Computed values

CsYZn2Cl8 in R-3 was studied in r2SCAN+rVV10 shifted to the HSE06 gap, where its direct-transition absorption onset at α = 1 × 10⁴ cm⁻¹ equals 5.33 eV, its calculated absorption edge offset above E$_g$ equals 0.08 eV, its direct-transition absorption onset at α = 10 × 10⁴ cm⁻¹ equals 6.27 eV, its α at 589 nm (direct transitions only) equals 0.00 per μm and its photovoltaic efficiency limit of a 0.5 μm film from direct optical transitions equals 0.0 %. CoMgKCl$_5$ in C2/c was studied in r2SCAN+U+rVV10 shifted to the HSE06 gap, where its direct-transition absorption onset at α = 1 × 10⁴ cm⁻¹ equals 4.81 eV, its calculated absorption edge offset above E$_g$ equals 0.00 eV, its direct-transition absorption onset at α = 10 × 10⁴ cm⁻¹ equals 4.87 eV, its α at 589 nm (direct transitions only) equals 0.00 per μm and its photovoltaic efficiency limit of a 0.5 μm film from direct optical transitions equals 0.0 %. MnP2O6 in C2/c was studied in r2SCAN+U shifted to the HSE06 gap, where its direct-transition absorption onset at α = 1 × 10⁴ cm⁻¹ equals 6.23 eV, its calculated absorption edge offset above E$_g$ equals 0.69 eV, its direct-transition absorption onset at α = 10 × 10⁴ cm⁻¹ equals 8.35 eV, its α at 589 nm (direct transitions only) equals 0.00 per μm and its photovoltaic efficiency limit of a 0.5 μm film from direct optical transitions equals 0.0 %. Rb$_2$CaC$_2$O$_6$ in R-3m was studied in r2SCAN shifted to the HSE06 gap, where its direct-transition absorption onset at α = 1 × 10⁴ cm⁻¹ equals 7.85 eV, its calculated absorption edge offset above E$_g$ equals 1.47 eV, its direct-transition absorption onset at α = 10 × 10⁴ cm⁻¹ equals 8.11 eV, its α at 589 nm (direct transitions only) equals 0.00 per μm and its photovoltaic efficiency limit of a 0.5 μm film from direct optical transitions equals 0.0 %. C$_9$H$_{18}$AgClN$_6$S$_3$ in R3c was studied in r2SCAN+rVV10 shifted to the HSE06 gap, where its direct-transition absorption onset at α = 1 × 10⁴ cm⁻¹ equals 4.60 eV, its calculated absorption edge offset above E$_g$ equals 0.10 eV, its direct-transition absorption onset at α = 10 × 10⁴ cm⁻¹ equals 4.84 eV, its α at 589 nm (direct transitions only) equals 0.00 per μm and its photovoltaic efficiency limit of a 0.5 μm film from direct optical transitions equals 0.0 %. Within r2SCAN+rVV10 shifted to the HSE06 gap, Li2TlLaBr6 in R3 is found to have a direct-transition absorption onset at α = 1 × 10⁴ cm⁻¹ of 4.74 eV, a calculated absorption edge offset above E$_g$ of 0.14 eV, a direct-transition absorption onset at α = 10 × 10⁴ cm⁻¹ of 5.40 eV, an α at 589 nm (direct transitions only) of 0.00 per μm and a photovoltaic efficiency limit of a 0.5 μm film from direct optical transitions of 0.0 %. Within r2SCAN+rVV10 shifted to the HSE06 gap, YAgK$_2$Cl$_6$ in P2$_1$/c is found to have a direct-transition absorption onset at α = 1 × 10⁴ cm⁻¹ of 5.49 eV, a calculated absorption edge offset above E$_g$ of 0.28 eV, a direct-transition absorption onset at α = 10 × 10⁴ cm⁻¹ of 5.63 eV, an α at 589 nm (direct transitions only) of 0.00 per μm and a photovoltaic efficiency limit of a 0.5 μm film from direct optical transitions of 0.0 %. Within r2SCAN+rVV10 shifted to the HSE06 gap, PmBr$_2$F in R3m (remark: 4f levels left out) is found to have a direct-transition absorption onset at α = 1 × 10⁴ cm⁻¹ of 5.12 eV, a calculated absorption edge offset above E$_g$ of 0.33 eV, a direct-transition absorption onset at α = 10 × 10⁴ cm⁻¹ of 6.14 eV, an α at 589 nm (direct transitions only) of 0.00 per μm and a photovoltaic efficiency limit of a 0.5 μm film from direct optical transitions of 0.0 %. Within r2SCAN+rVV10 shifted to the HSE06 gap, AlRbS$_3$ in Cc is found to have a direct-transition absorption onset at α = 1 × 10⁴ cm⁻¹ of 3.77 eV, a calculated absorption edge offset above E$_g$ of 0.22 eV, a direct-transition absorption onset at α = 10 × 10⁴ cm⁻¹ of 5.40 eV, an α at 589 nm (direct transitions only) of 0.00 per μm and a photovoltaic efficiency limit of a 0.5 μm film from direct optical transitions of 0.4 %. TiBi$_2$O$_5$ in Cmcm was studied in r2SCAN shifted to the HSE06 gap, where its direct-transition absorption onset at α = 1 × 10⁴ cm⁻¹ equals 3.08 eV, its calculated absorption edge offset above E$_g$ equals 0.35 eV, its direct-transition absorption onset at α = 10 × 10⁴ cm⁻¹ equals 3.42 eV, its α at 589 nm (direct transitions only) equals 0.00 per μm and its photovoltaic efficiency limit of a 0.5 μm film from direct optical transitions equals 3.6 %. TbInO3 in P63cm was studied in r2SCAN shifted to the HSE06 gap (remark: 4f levels left out), where its direct-transition absorption onset at α = 1 × 10⁴ cm⁻¹ equals 3.84 eV, its calculated absorption edge offset above E$_g$ equals 0.31 eV, its direct-transition absorption onset at α = 10 × 10⁴ cm⁻¹ equals 4.49 eV, its α at 589 nm (direct transitions only) equals 0.00 per μm and its photovoltaic efficiency limit of a 0.5 μm film from direct optical transitions equals 0.2 %. Within r2SCAN+rVV10 shifted to the HSE06 gap, C$_{12}$H$_{10}$Co$_2$O$_{11}$S$_2$ in C2/c is found to have a direct-transition absorption onset at α = 1 × 10⁴ cm⁻¹ of 3.50 eV, a calculated absorption edge offset above E$_g$ of 0.09 eV, a direct-transition absorption onset at α = 10 × 10⁴ cm⁻¹ of 4.16 eV, an α at 589 nm (direct transitions only) of 0.00 per μm and a photovoltaic efficiency limit of a 0.5 μm film from direct optical transitions of 1.2 %. Within r2SCAN+rVV10 shifted to the HSE06 gap, C$_{13}$H$_{15}$Cl$_2$NO$_3$Ru in P-1 is found to have a direct-transition absorption onset at α = 1 × 10⁴ cm⁻¹ of 3.99 eV, a calculated absorption edge offset above E$_g$ of 0.07 eV, a direct-transition absorption onset at α = 10 × 10⁴ cm⁻¹ of 4.13 eV, an α at 589 nm (direct transitions only) of 0.00 per μm and a photovoltaic efficiency limit of a 0.5 μm film from direct optical transitions of 0.0 %. Within r2SCAN shifted to the HSE06 gap, Cu$_2$BaF$_6$ in P2$_1$/m is found to have a direct-transition absorption onset at α = 1 × 10⁴ cm⁻¹ of 4.80 eV, a calculated absorption edge offset above E$_g$ of 0.03 eV, a direct-transition absorption onset at α = 10 × 10⁴ cm⁻¹ of 5.88 eV, an α at 589 nm (direct transitions only) of 0.00 per μm and a photovoltaic efficiency limit of a 0.5 μm film from direct optical transitions of 0.0 %. Within r2SCAN+U shifted to the HSE06 gap, orthorhombic Mg14NiFeO16 in Pmmm is found to have a direct-transition absorption onset at α = 1 × 10⁴ cm⁻¹ of 4.65 eV, a calculated absorption edge offset above E$_g$ of 0.95 eV, a direct-transition absorption onset at α = 10 × 10⁴ cm⁻¹ of 4.69 eV, an α at 589 nm (direct transitions only) of 0.00 per μm and a photovoltaic efficiency limit of a 0.5 μm film from direct optical transitions of 0.0 %. Within r2SCAN+rVV10 shifted to the HSE06 gap, MgAtBr in C2/m is found to have a direct-transition absorption onset at α = 1 × 10⁴ cm⁻¹ of 3.72 eV, a calculated absorption edge offset above E$_g$ of 0.22 eV, a direct-transition absorption onset at α = 10 × 10⁴ cm⁻¹ of 4.70 eV, an α at 589 nm (direct transitions only) of 0.00 per μm and a photovoltaic efficiency limit of a 0.5 μm film from direct optical transitions of 0.6 %. In$_2$NaRbBr$_4$ in P2/m was studied in r2SCAN+rVV10 shifted to the HSE06 gap, where its direct-transition absorption onset at α = 1 × 10⁴ cm⁻¹ equals 3.21 eV, its calculated absorption edge offset above E$_g$ equals 0.30 eV, its direct-transition absorption onset at α = 10 × 10⁴ cm⁻¹ equals 4.20 eV, its α at 589 nm (direct transitions only) equals 0.00 per μm and its photovoltaic efficiency limit of a 0.5 μm film from direct optical transitions equals 3.5 %. Within r2SCAN+rVV10 shifted to the HSE06 gap, C$_9$H$_8$N$_4$ in P2$_1$ is found to have a direct-transition absorption onset at α = 1 × 10⁴ cm⁻¹ of 2.99 eV, a calculated absorption edge offset above E$_g$ of 0.14 eV, a direct-transition absorption onset at α = 10 × 10⁴ cm⁻¹ of 2.99 eV, an α at 589 nm (direct transitions only) of 0.00 per μm and a photovoltaic efficiency limit of a 0.5 μm film from direct optical transitions of 4.4 %. Within r2SCAN+U+rVV10 shifted to the HSE06 gap, CsBiFeCl6 in C2 is found to have a direct-transition absorption onset at α = 1 × 10⁴ cm⁻¹ of 3.82 eV, a calculated absorption edge offset above E$_g$ of 0.11 eV, a direct-transition absorption onset at α = 10 × 10⁴ cm⁻¹ of 4.94 eV, an α at 589 nm (direct transitions only) of 0.00 per μm and a photovoltaic efficiency limit of a 0.5 μm film from direct optical transitions of 0.1 %. Within r2SCAN shifted to the HSE06 gap, GdHoCu2O4 in P-3m1 (remark: 4f levels left out) is found to have a direct-transition absorption onset at α = 1 × 10⁴ cm⁻¹ of 4.03 eV, a calculated absorption edge offset above E$_g$ of 0.10 eV, a direct-transition absorption onset at α = 10 × 10⁴ cm⁻¹ of 4.06 eV, an α at 589 nm (direct transitions only) of 0.00 per μm and a photovoltaic efficiency limit of a 0.5 μm film from direct optical transitions of 0.0 %. Within r2SCAN shifted to the HSE06 gap, KBi3O4Cl2 in Cmcm is found to have a direct-transition absorption onset at α = 1 × 10⁴ cm⁻¹ of 3.78 eV, a calculated absorption edge offset above E$_g$ of 0.14 eV, a direct-transition absorption onset at α = 10 × 10⁴ cm⁻¹ of 4.72 eV, an α at 589 nm (direct transitions only) of 0.00 per μm and a photovoltaic efficiency limit of a 0.5 μm film from direct optical transitions of 0.4 %. Within r2SCAN+rVV10 shifted to the HSE06 gap, C10H6Cd2O10 in C2/c is found to have a direct-transition absorption onset at α = 1 × 10⁴ cm⁻¹ of 4.10 eV, a calculated absorption edge offset above E$_g$ of 0.09 eV, a direct-transition absorption onset at α = 10 × 10⁴ cm⁻¹ of 4.24 eV, an α at 589 nm (direct transitions only) of 0.00 per μm and a photovoltaic efficiency limit of a 0.5 μm film from direct optical transitions of 0.0 %. NaNdSe$_2$O$_8$ in I-4m2 was studied in r2SCAN shifted to the HSE06 gap (remark: 4f levels left out), where its direct-transition absorption onset at α = 1 × 10⁴ cm⁻¹ equals 6.36 eV, its calculated absorption edge offset above E$_g$ equals 0.58 eV, its direct-transition absorption onset at α = 10 × 10⁴ cm⁻¹ equals 6.91 eV, its α at 589 nm (direct transitions only) equals 0.00 per μm and its photovoltaic efficiency limit of a 0.5 μm film from direct optical transitions equals 0.0 %. HfSr$_2$O$_4$ in I4$_1$/acd was studied in r2SCAN shifted to the HSE06 gap, where its direct-transition absorption onset at α = 1 × 10⁴ cm⁻¹ equals 5.70 eV, its calculated absorption edge offset above E$_g$ equals 0.17 eV, its direct-transition absorption onset at α = 10 × 10⁴ cm⁻¹ equals 6.07 eV, its α at 589 nm (direct transitions only) equals 0.00 per μm and its photovoltaic efficiency limit of a 0.5 μm film from direct optical transitions equals 0.0 %.